Computed values

When Cs2VMoF6 [P-3m1] is calculated with r2SCAN+U, the E$_{f}$ is -2.7 eV per atom. When LuOHCl$_{2}$ [P2$_{1}$/m] is calculated with r2SCAN+D4, the E$_{exf}$ is 11.9 meV/Å^2. When the copper magnesium nickel oxide CuMg$_{3}$Ni$_{3}$O$_{8}$ [P$\bar{1}$] is calculated with r²SCAN, the density is 5.10 g/cm^3, the cohesive energy is 4.86 eV per atom and the D(E$_{F}$) is 0.07 per eV per atom. We ran r2SCANh on CsLi3TiS4 [R3m] and found that its magnetic moment is 0.0 μB per atom. We ran r²SCAN on the zirconium tantalum nitride Zr$_{6}$Ta$_{4}$N$_{5}$ [Amm2] and found that its magnetic moment is 0.0 μB per atom. We ran r²SCAN on the cesium calcium cadmium oxide Cs$_{4}$CaCdO$_{4}$ [P2$_{1}$2$_{1}$2] and found that its magnetic moment is 0.0 μB per atom. We ran r²SCAN on the calcium platinum zinc silicide CaPtZn$_{4}$Si$_{2}$ [P4/mmm] and found that its magnetic moment is 0.0 μB per atom. When the manganese tantalum sulfide Mn$_{4}$TaS$_{8}$ [P3m1] is calculated with r²SCAN, the E$_{f}$ is -0.9 eV per atom. When FeGaF6 [Imma] is calculated with PBE+U, the average volume per atom is 17 Å³/atom. When URu2Si2 [I4/mmm] is calculated with PBE, the density is 10.00 g/cm^3, the decomposition energy (negative if stable) is -29 meV per atom, the cohesive energy is 6.45 eV per atom and the D(E$_{F}$) is 0.95 per eV per atom. Experiment gives it a density of 10.1 g/cm³ (body-centred tetragonal). We ran r2SCAN+rVV10 on AuI$_{2}$Br [P$\bar{1}$] and found that its magnetic moment is 0.0 μB per atom. We ran r²SCAN on the vanadium molybdenum carbide VMo$_{2}$C$_{2}$ [Cm] and found that its bulk modulus B$_{0}$ is 261 GPa.